First-principles data

| formula | space group | system | theory | result | lab value |
|---|---|---|---|---|---|
| PtS2 | - | sheet | PET-OMAD-S (machine-learned potential) | min. optical phonon freq. at Γ (imag. as negative) 299.7 cm-1 | - |
| half-Heusler TiPtGe | F-43m | - | r²SCAN | min. optical phonon freq. at Γ (imag. as negative) 197.0 cm-1 | - |
| 2H beta-gallium monoselenide | - | - | PET-OMat-S+D3(BJ) (machine-learned potential) | min. optical phonon freq. at Γ (imag. as negative) 18.28 cm-1 | - |
| Pb2SbTaO6 | P4/mmm | - | MACE-MPA-0 (machine-learned potential) | min. optical phonon freq. at Γ (imag. as negative) -173.6 cm-1 | - |
| cubic trilithium bismuthide | No. 225 | - | PBEsol | min. optical phonon freq. at Γ (imag. as negative) 168.5 cm-1 | - |
| C | Fd-3m | -0.5% uniaxial strain along [110] | r2SCAN+D3(BJ) | min. optical phonon freq. at Γ (imag. as negative) 1331 cm-1; orientationally averaged electronic relative permittivity εr,∞ 5.762; isotropically averaged refractive index n(λ → ∞) 2.400 | unstrained C (diamond, Fd-3m): electronic permittivity = 5.7 (square of refractive index), refractive index = 2.417 (white light) |
| TiGeC₂ | No. 186 | biaxial ε∥ = +0.8%, (0001) plane | LDA | min. optical phonon freq. at Γ (imag. as negative) 81.87 cm-1 | - |
| cubic perovskite PbSnO3 | Pm-3m | - | PBEsol | min. optical phonon freq. at Γ (imag. as negative) -114.5 cm-1 | - |
| Cs2BrI | P4/mmm | -1.5% biaxial strain in the (001) plane | PBE | min. optical phonon freq. at Γ (imag. as negative) 32.55 cm-1; orientationally averaged electronic relative permittivity εr,∞ 3.137 | - |
| ordered Cd₀.₅Zn₀.₅Te | No. 160 | - | WC | min. optical phonon freq. at Γ (imag. as negative) 27.21 cm-1 | - |
| sodium lithium sulfate | No. 173 | - | MACE-MPA-0 (machine-learned potential) | min. optical phonon freq. at Γ (imag. as negative) -93.52 cm-1 | - |
| Sb₃AlPAs₃ | No. 6 | - | PET-OMAD-S (machine-learned potential) | min. optical phonon freq. at Γ (imag. as negative) 47.93 cm-1 | - |
| TiMoRe2 | Fm-3m | -3% biaxial strain in the (110) plane | PET-OMat-S (machine-learned potential) | min. optical phonon freq. at Γ (imag. as negative) 168.9 cm-1 | - |
| gallium aluminum nitride (Ga₅AlN₆) | No. 156 | biaxial ε∥ = -1.2%, (101̄0) plane | PBE | min. optical phonon freq. at Γ (imag. as negative) 77.06 cm-1; orientationally averaged electronic relative permittivity εr,∞ 5.636; isotropically averaged refractive index n(λ → ∞) 2.374 | - |
| CoPt₂Ni₉ intermetallic | No. 123 | - | EAM (force field) | min. optical phonon freq. at Γ (imag. as negative) 79.19 cm-1 | - |
| TiSiC₂ | No. 156 | - | PET-OMAD-S+D3(BJ) (machine-learned potential) | min. optical phonon freq. at Γ (imag. as negative) 49.91 cm-1 | - |